Computed values

Task: estimate the sX-LDA result for BaLiBi [P6_3/mmc, hexagonal] (+3.6% shear strain between [0001] and [1-100]).
Answer: computed band gap 0.7 eV

Task: estimate the r²SCAN result for HfCo2NiSi5 [P3m1, trigonal] (-1.6% uniaxial strain along [0001]).
Answer: computed band gap 0.0 eV

Q: What does HSE give for MoRhNi2 [P4/mmm, tetragonal]?
A: The computed band gap is 0.0 eV.

Q: What does TASK give for Mg2Cd2TeSe3 [P1, triclinic]?
A: The computed band gap is 3.1 eV.

Q: What does GGA-PBEsol give for VCo3 [P6_3/mmc, hexagonal] (-3% biaxial strain in the (0001) plane)?
A: The computed band gap is 0.0 eV.

Task: estimate the GGA-PBEsol result for YTi2Ge4 [Immm, orthorhombic].
Answer: computed band gap 0.0 eV

Q: What does TM give for CuRhAl12 [R-3, rhombohedral]?
A: The computed band gap is 0.0 eV.

Task: estimate the SCAN0 result for CoI3 [C2/m, monoclinic] (-1.6% uniaxial strain along [010]).
Answer: computed band gap 2.5 eV